With rev-vdW-DF2, we obtain for the reaction NH3* → NH2* + H* on Ir(111) precovered with 1.9 acac per nm² (1.61 nm² cell, acac: acetylacetonate) (remark: this method missed its lab check on clean surfaces' barriers) a forward barrier E_a,fwd, referenced to the adsorbed reactant of 1.34 eV and a reverse activation energy relative to the separately adsorbed products of 0.77 eV. With r2SCAN on HSE06 geometries, we obtain for Ge_N in beta-Si3N4 [No. 176] (charge -2, spin 1/2, on the N site with 3 Si at a mean 1.74 Å, about Cs symmetry, nucleus: N with 3 Si at 1.71 to 1.74 Å, 4.5 Å from the atom with the most spin, mean of 2 alike) (remark: this charge is never the stable one; in a test radical the isotropic part was over 25% off the all-electron value) an a_iso(¹⁴N) of 6.07 MHz and a ¹⁴N dipolar HFCC A_dip (A∥ = A_iso + 2A_dip) of 0.31 MHz. Calculations on the reaction of TiCl4* with H* to form TiCl3* and HCl* on Si-terminated C49-TiSi2(021) (cell with a < c < b) with r2SCAN+rVV10//rev-vdW-DF2 (remark: the same calculation in rev-vdW-DF2 missed its lab check; the path may rise further; only an estimate, as no saddle converged) yield an activation energy relative to the separately adsorbed reactants of 0.67 eV. Calculations on polar orthorhombic (Pca21) HfO2 with La on 6.25% of the cation sites and Nb on 6.25% of the cation sites ((001) film at 0% biaxial strain, one quasi-random Hf28La2Nb2O64 cell) with r2SCAN+rVV10 yield a calculated density of 9.963 g cm⁻³ and an effective polar phonon frequency ω_eff of 293 cm-1. Calculations on a surface Zn atom (bonded to 3 O, and to F of the adsorbate; 1.2 Å below the adsorbate-free surface's top heavy atom) beside reacted MoF6 (turned into F6MoO (with O from the slab, on In and Zn)) on amorphous InGaZnO4 with 6.9 OH per nm² (coverage 0.86 per nm²) with r2SCAN on r2SCAN+rVV10 geometries (remark: one small patch, and a learned potential made the glass; the surface is metastable, as it has a lower form; other products may be lower) yield a Zn Bader charge (ground state) of 1.34 e and a Bader charge on Zn in the core-hole state, including the charge of the hole of 1.94 e. Calculations on a C atom (bonded to 3 H and Al; C-Al 1.99 Å; one of 2 alike) of intact adsorbed AlMe3 on (101) surface of α-cristobalite SiO2 with a single-silanol density of 4.9 nm⁻² (adsorbate coverage of 0.61 per nm²) with HSE06 ΔSCF on r2SCAN+rVV10 geometries (remark: not checked against measurements) yield a chemical shift of the carbon 1s binding energy relative to carbon bound to 3 H and Al in vapour-phase trimethylaluminium of -0.92 eV. Calculations on the aqueous oxidation of the Ge-Si bond of Ge(OSiH3)(SiH3)2-SiH3 (a cluster model of SiGe under its native oxide) by H2O2 (3 further explicit waters, etchant at 1 mol/L, multistep oxidation) with B3LYP-D4/C-PCM (remark: this method missed its lab check; ωB97M-V's barriers for Ge and SiGe are far above those from measured etch rates) yield an increase in Gibbs energy at 25 °C across the pair of points setting the barrier in ωB97M-V of 97.4 kJ/mol. Calculations on Sc-alloyed layered hexagonal GaN (buckling fixed at zero) with an overall Sc cation fraction of 50% and doped and undoped layers alternating along the c axis (Ga24Sc24N48 cell at its equilibrium lattice parameters) with r2SCAN (remark: not checked against measurements) yield a total energy difference with respect to the wurtzite phase of 115.4 meV per formula unit. Calculations on Zn_Li in ferroelectric LiTaO3 [No. 161] with HSE06 (remark: a less sure level; may be too deep; the host's gap is unsure; this method missed its lab check) yield a (+1/0) donor level above the valence band of 5.24 eV and a donor ionization energy (+1/0) of 0.24 eV. Calculations on the anti-phase boundary on the (110) plane in RuAl intermetallic [No. 221] (nominal translation 1/2[1-11], laterally offset from the ideal structure, under equibiaxial in-plane compressive strain of 2%) with RPBE on r2SCAN geometries (remark: the same calculation in r2SCAN missed its lab check) yield a fault energy per unit area of 511 mJ/m². Calculations on gas-phase protolytic ligand exchange between WCl6 and (CH3)2NNH2 forming W(CH3N(CH3)NH)Cl5 and HCl with ωB97X-D3(BJ) yield a length of the first reactant's tungsten–chlorine bond undergoing reaction of 2.27 angstrom, a MBO of the reacting W–Cl bond in reactant 1 of 1.17, a Hirshfeld stockholder charge of the first reactant's tungsten atom of 0.57 e, a reacting H-N bond distance in reactant 2 of 1.01 angstrom and a Mayer bond order in reactant 2 of the H–N bond involved in the reaction of 0.99. With ωB97X-D3(BJ), we obtain for an intermediate of the gas-phase oxidative addition Ru(cymene) + H2 → RuH2(cymene) (triplet, with both the old and the new bonds; cymene: p-cymene) a breaking H–H bond length of 0.89 angstrom, a bond order (Mayer) of the cleaving H–H bond of 0.60, a ruthenium–hydrogen distance of the shorter bond formed during the reaction of 1.74 angstrom, a Ru–H bond order (Mayer) for the shorter of the bonds formed in the reaction of 0.38, a ruthenium–hydrogen distance of the longer bond formed during the reaction of 1.75 angstrom and a Ru–H bond order (Mayer) for the longer of the bonds formed in the reaction of 0.42. Calculations on the first intermediate in the aqueous cleavage of the Si-Ge bond of SiH2(GeH3)-GeH3 (a cluster model of SiGe) by F⁻ (3 further explicit waters, etchant at 1 mol/L, associative path; at this point: adduct) with ωB97M-V/SMD//B3LYP-D4 yield a Si–Ge(leaving group) Wiberg bond index of 0.81, an intrinsic atomic orbital (IAO) charge on the Si center of 0.55 e, a partial charge on the leaving germanium from intrinsic atomic orbital analysis of 0.04 e and a WBI of the newly formed Si–F bond of 0.26. Calculations on the electron-attachment-induced cleavage of vapor-phase IrO2Cl into neutral IrOCl and the atomic oxygen anion with B2GP-PLYP-D3(BJ)//ωB97X-D3(BJ) (remark: not checked against measurements) yield a thermochemical onset at 0 K of 3.68 eV. With a mean-field microkinetic model on r2SCAN+rVV10//rev-vdW-DF2 (worse than guessing on published processes), we obtain for MoSi2 thermal ALD with alternating MoCl5 and SiH3CH3 pulses, MoCl5 first, on Si-terminated tetragonal MoSi2(112) (doses: 10 Pa for 2 s then 100 Pa for 10 s, with 5 s purges) (remark: this model missed its lab check; some by-products' volatility is assumed; saturation is unsure, as dense layers rebuild the surface; no growth of MoSi2, with solid MoCl2 favoured; that may be false, as this functional puts deposition too far uphill) a net areal density of Mo atoms added per cycle at 200 °C of -0.053 atoms/nm² and a net areal density of Si atoms added per cycle at 200 °C of -0.11 atoms/nm². With r2SCAN+rVV10//rev-vdW-DF2, we obtain for W(OH)F4* + H* → WF4* + H2O* on Si-terminated tetragonal WSi2(112) (remark: this method puts whole depositions too far uphill) a reaction energy relative to isolated adsorbed species, without coadsorbate interactions of 1.53 eV.